First-principles data

r2SCAN+rVV10 predicts that an Ag atom occupying an Au lattice site (AgAu) in LaAu2ZnGa [#119] (1 of 10 replaced) has a density of states N(E) averaged over approximately E_F ± 0.4 eV of 0.569 states/eV per atom.
DFT (PBEsol) gives Zn substituting for Pd (11-fold site) in VPd5As [P4/mmm] (1 in 20) a density of states N(E) averaged over approximately E_F ± 0.4 eV of 0.809 states/eV per atom, a spin polarization around the Fermi energy of 56.27 %, a net μ_spin per cell of 7.369 Bohr magnetons and a maximum atom-resolved spin moment of 1.638 Bohr magnetons.
DFT (r2SCAN) predicts that Zr2CuAs4 [P-4m2] has a density of states N(E) averaged over approximately E_F ± 0.4 eV of 0.235 states/eV per atom.
r2SCAN+D3(BJ) gives a neutral As vacancy in Sc3AsTe3 [P21/m] (28-atom cell) a density of states N(E) averaged over approximately E_F ± 0.4 eV of 0.257 states/eV per atom.
optB88-vdW gives Ti2Ni-type Hf2Rh a density of states N(E) averaged over approximately E_F ± 0.4 eV of 0.927 states/eV per atom.
DFT (LDA) gives a neutral Cu vacancy defect (VCu) in Mg2NiCu3 [#166] (simulation box of 24 atoms) a density of states N(E) averaged over approximately E_F ± 0.4 eV of 0.416 states/eV per atom.
DFT (PBEsol) predicts that a Tl atom occupying an In lattice site (TlIn) (site 2 of 2) in Y12In3Al [#123] (1 of 6 replaced) has a density of states N(E) averaged over approximately E_F ± 0.4 eV of 1.157 states/eV per atom.
rMS-RPBEl predicts that an Ag atom occupying an Ir lattice site (AgIr) in Mg3Ir3ZnGa2 [#189] (1 of 9 replaced) has a density of states N(E) averaged over approximately E_F ± 0.4 eV of 0.302 states/eV per atom.
r2SCAN-L gives WGe2 [I4/mmm] a density of states N(E) averaged over approximately E_F ± 0.4 eV of 0.251 states/eV per atom.
r2SCAN+SOC predicts that a neutral Ni vacancy defect (VNi) in Mo7Ni [#229] (simulation box of 32 atoms) (remark: doubtful: the average over energy may be far from the value at the Fermi level itself, and can even change the other way) has a density of states N(E) averaged over approximately E_F ± 0.4 eV of 0.819 states/eV per atom.
vdW-DF-cx predicts that ZrTiSe4 [#10] has a density of states N(E) averaged over approximately E_F ± 0.4 eV of 0.262 states/eV per atom.
DFT (PBEsol) predicts that an Al atom occupying a Si lattice site (AlSi) in BaIr4Si4 [#87] (1 of 12 replaced) has a density of states N(E) averaged over approximately E_F ± 0.4 eV of 0.288 states/eV per atom.
OFR2 gives neutral H in an interstitial position (H(i)) in PdCu4In [#216] (simulation box of 24 atoms) a density of states N(E) averaged over approximately E_F ± 0.4 eV of 0.340 states/eV per atom.
hybrid DFT (HSE06) predicts that a Lu atom occupying an In lattice site (LuIn) in indium bismuthide (InBi) [#129] (25% Lu doping) (remark: doubtful: it relaxed to a cell whose proportions differ from the given one's by over 8%) has a density of states N(E) averaged over approximately E_F ± 0.4 eV of 0.291 states/eV per atom.
hybrid DFT (HSE06) predicts that a Pt atom occupying a Ni lattice site (PtNi) in MnNiN2 [#122] (1 of 8 replaced) (remark: doubtful: the cells may differ in a second way, such as a distortion that only some of them made, so their differences needn't come from the stated change) has a density of states N(E) averaged over approximately E_F ± 0.4 eV of 0.392 states/eV per atom.
HISS predicts that AgCu5 [#65] has a density of states N(E) averaged over approximately E_F ± 0.4 eV of 0.219 states/eV per atom.
DFT (PBEsol) gives Zr4Ir3PtGa2Al2 [Imm2] a density of states N(E) averaged over approximately E_F ± 0.4 eV of 0.604 states/eV per atom.
HISS gives neutral Fe on the Ir site (FeIr) in Fe3IrSi4 [#146] (simulation box of 32 atoms) a density of states N(E) averaged over approximately E_F ± 0.4 eV of 0.177 states/eV per atom, a spin polarization around the Fermi energy of 16.59 %, a net μ_spin per cell of 20.74 Bohr magnetons and a maximum atom-resolved spin moment of 2.190 Bohr magnetons.
BEEF-vdW gives Na2TcI6 [R-3] a density of states N(E) averaged over approximately E_F ± 0.4 eV of 0.912 states/eV per atom.
DFT (PBEsol) gives Nb substituting for W in Hf2W2C3Si [P63/mmc] (8.33% Nb) a density of states N(E) averaged over approximately E_F ± 0.4 eV of 0.348 states/eV per atom.
optB88-vdW predicts that Pd substituting for Ni in LaNiN [P42/mmc] (25% Pd) has a density of states N(E) averaged over approximately E_F ± 0.4 eV of 0.510 states/eV per atom.
rev-vdW-DF2 predicts that a neutral Ca-on-W antisite in CaW2B6 [Immm] (27-atom cell) has a density of states N(E) averaged over approximately E_F ± 0.4 eV of 0.228 states/eV per atom.
hybrid DFT (HSE06) predicts that a neutral Sc vacancy in YScCu [P31m] (27-atom cell) has a density of states N(E) averaged over approximately E_F ± 0.4 eV of 0.623 states/eV per atom.
HSE03 gives Mo4Co3 [#191] a density of states N(E) averaged over approximately E_F ± 0.4 eV of 0.710 states/eV per atom, a Hill shear modulus of 101.8 GPa, a polycrystalline Young's modulus (Hill) of 273.6 GPa, a C11 of 412.9 GPa, a C12 of 307.8 GPa and a C13 of 144.0 GPa.
hybrid DFT (HSE06) gives Zr4NbNi5Sn5 [#160] a density of states N(E) averaged over approximately E_F ± 0.4 eV of 0.209 states/eV per atom.
hybrid DFT (HSE06) gives a Ga atom occupying a Ge lattice site (GaGe) in CaNiAgGe [#129] (1 of 8 replaced) a density of states N(E) averaged over approximately E_F ± 0.4 eV of 0.436 states/eV per atom.
hybrid DFT (HSE06) predicts that Zr8Al4CN3 [P-3m1] has a density of states N(E) averaged over approximately E_F ± 0.4 eV of 0.300 states/eV per atom.
DFT (LDA) gives an Au atom occupying a Hf lattice site (AuHf) in HfNi2Si2 [#139] (1 of 5 replaced) a density of states N(E) averaged over approximately E_F ± 0.4 eV of 0.524 states/eV per atom.
DFT (PBEsol) predicts that a Pb atom occupying a Ga lattice site (PbGa) in Mn3Ga [#11] (1 of 8 replaced) (remark: doubtful) has a density of states N(E) averaged over approximately E_F ± 0.4 eV of 1.100 states/eV per atom, a spin polarization around the Fermi energy of -1.24 %, a net μ_spin per cell of 0.379 Bohr magnetons and a maximum atom-resolved spin moment of 2.488 Bohr magnetons.
MS0 gives a Bi atom occupying a Sb lattice site (BiSb) in HgSbP [#156] (1 of 9 replaced) a density of states N(E) averaged over approximately E_F ± 0.4 eV of 0.301 states/eV per atom.
DFT (PBEsol) predicts that a Zn atom occupying an In lattice site (Zn(In)) in TiVInC [#164] (1 of 8 replaced) has a density of states N(E) averaged over approximately E_F ± 0.4 eV of 0.501 states/eV per atom.
DFT (r2SCAN) predicts that neutral Ni on the S site (NiS) (next to 1 Co and 3 Cr) in CoNiCr4S8 [#119] (simulation box of 28 atoms) (remark: doubtful) has a density of states N(E) averaged over approximately E_F ± 0.4 eV of 0.465 states/eV per atom, a spin polarization around the Fermi energy of 27.21 %, a net μ_spin per cell of 22.38 Bohr magnetons and a maximum atom-resolved spin moment of 3.019 Bohr magnetons.